{"formula": "Rb₂NaZrCl₆", "sg": "Fm3̄m, no. 225", "xc": "r2SCAN+rVV10", "magnetic moment at the Zr site [μ_B]": 0.55}
{"formula": "Sc₂VCo₅B₂", "sg": "P4/mbm, no. 127", "xc": "DFT-r2SCAN", "magnetic moment at the Sc site [μ_B]": -0.12, "magnetic moment at the V site [μ_B]": 0.27, "magnetic moment at the B site [μ_B]": -0.04}
{"formula": "La₃Pd₂Ge₄", "sg": "C2/m, no. 12", "xc": "DFT-r2SCAN", "C_abs/V of a small sphere in water (400–700 nm) [μm²/μm³]": 16, "C_abs/V of a small sphere in water (700–1350 nm) [μm²/μm³]": 6.5}
{"formula": "Ca₂Pd₄ZnGe₃", "sg": "P4̄m2, no. 115", "xc": "DFT-r2SCAN", "Ca 3d PDOS at EF (states/eV/Ca atom)": 0.39, "Pd 4d PDOS at EF (states/eV/Pd atom)": 0.29, "Zn 3d PDOS at EF (states/eV/Zn atom)": 0.010, "Ge 4s PDOS at EF (states/eV/Ge atom)": 0.047, "Ge 4p PDOS at EF (states/eV/Ge atom)": 0.64}
{"formula": "KTl₂BiBr₆", "sg": "R3, no. 146", "xc": "r2SCAN+SOC", "energy separation of the spin-split valence bands [meV]": 10, "α (VB spin splitting) [eV Å]": 0.12, "SOC-induced conduction-band spin splitting [meV]": 100, "spin-splitting parameter α of the conduction band [eV Å]": 0.37}
{"formula": "NbV₂Pd₉", "sg": "P4/mmm, no. 123", "xc": "DFT-r2SCAN", "magnetic moment at the V site [μ_B]": 1.84}
{"formula": "CaGe₂NbO₇", "sg": "C2, no. 5", "xc": "DFT-r2SCAN", "C11 [GPa]": 238, "C12 [GPa]": 99.0, "C13 [GPa]": 106, "C22 [GPa]": 164, "C23 [GPa]": 122, "C33 [GPa]": 185}
{"formula": "Nb₅S₄", "sg": "I4/m, no. 87", "xc": "DFT-r2SCAN", "CIELAB lightness": 77, "CIELAB a* (+ red, − green)": 2, "b* coordinate in CIELAB colour space": 1, "C* value in CIELAB color space": 3}
{"formula": "C₅H₁₆CdCl₂O₉P₂", "sg": "P1̄, no. 2", "xc": "DFT-HSE06", "calculated Eg^dir [eV]": 6.24, "calculated band gap with SOC [eV]": 6.17}
{"formula": "Sr₃Pd₃Ga", "sg": "C2/m, no. 12", "xc": "DFT-r2SCAN", "mean Bader charge on strontium atoms [e]": 1.31, "mean Bader charge on palladium atoms [e]": -1.30, "mean Bader charge on gallium atoms [e]": -0.01}
{"formula": "LaPd3Zn2", "sg": "P6/mmm", "xc": "DFT-r2SCAN", "ΔHf [eV/atom]": -0.73}
{"formula": "Y₂BiWO₈", "sg": "Cmmm, no. 65", "xc": "DFT-r2SCAN", "Vzz(Y) [×10²¹ V/m²]": -4.86, "EFG asymmetry parameter η at the Y site": 0.35, "Vzz(Bi) [×10²¹ V/m²]": -46.7, "EFG asymmetry parameter η at the Bi site": 0.39, "magnitude of CQ(Bi) [MHz]": 477, "highest Bi NQR frequency [MHz]": 78.5}
{"formula": "Cd(SeH)Br", "sg": "C2/m, no. 12", "xc": "r2SCAN+rVV10", "Cd 4d electron count per atom (filled states)": 10, "normalized first moment of the occupied Cd 4d projected density of states about the VBM [eV]": -7.57, "H 1s electron count per atom (filled states)": 0.6, "normalized first moment of the occupied H 1s projected density of states about the VBM [eV]": -4.15, "Se 4p electron count per atom (filled states)": 4.7, "normalized first moment of the occupied Se 4p projected density of states about the VBM [eV]": -2.08}
{"formula": "HfCo₄Ge₆", "sg": "I4̄2m, no. 121", "xc": "DFT-r2SCAN", "volume [A^3/atom]": 14.6}
{"formula": "Cu3V4Se8", "sg": "Cm", "xc": "DFT-r2SCAN", "ΔHf [eV/atom]": -0.72}
{"formula": "AlCrO₃", "sg": "R3̄, no. 148", "xc": "DFT-HSE06", "calculated E_gap [eV]": 5.30}
{"formula": "Ba₃InP₃", "sg": "Cmce, no. 64", "xc": "r2SCAN+rVV10", "energy offset between the first and second valence bands [eV]": 0.00}
{"formula": "Ir₂AgSn₄", "sg": "R3̄m, no. 166", "xc": "DFT-r2SCAN", "Ir–Sn nearest-neighbor distance [Å]": 2.68, "Ir–Ag nearest-neighbor distance [Å]": 2.79}
{"formula": "C₁₁H₁₂N₂O₂", "sg": "P1̄, no. 2", "xc": "r2SCAN+rVV10 shifted to the HSE06 gap", "photon energy hν at the 1 per micron onset of direct absorption [eV]": 3.97, "calculated absorption onset relative to the band gap [eV]": 0.00, "photon energy hν at the 10 per micron onset of direct absorption [eV]": 3.99, "optical absorption coefficient for vertical transitions at a wavelength of 589 nm [per μm]": 0.00, "maximum theoretical PV efficiency for a 0.5-micrometer-thick absorber (direct absorption only) [%]": 0.0}
{"formula": "Tl₂MnCl₅", "sg": "Cm, no. 8", "xc": "DFT-HSE06", "maximum magnitude of the atomic-sphere moment μ(Mn) [μ_B]": 3.68}
{"formula": "CaY₃S₄", "sg": "Pmmm, no. 47", "xc": "DFT-r2SCAN", "reflectance at 450 nm [%]": 15, "reflectance at 550 nm [%]": 64, "reflectance at 633 nm [%]": 78, "reflectance at 650 nm [%]": 79}
{"formula": "Ra₂Ag₃CuSn₂S₈", "sg": "P1, no. 1", "case": "119Sn Mössbauer spectrum", "xc": "r2SCAN+rVV10", "mean IS (vs. CaSnO₃ or SnO₂) [mm/s]": 1.37}
{"formula": "Ca2HgPb", "sg": "Fm-3m", "xc": "DFT-r2SCAN", "average Bader volume per Ca atom [Å^3]": 15.5, "average Bader volume per Hg atom [Å^3]": 37.0, "average Bader volume per Pb atom [Å^3]": 46.0}
{"formula": "Ni₅Te₄", "sg": "I4/m, no. 87", "xc": "DFT-r2SCAN", "bulk modulus [GPa]": 72}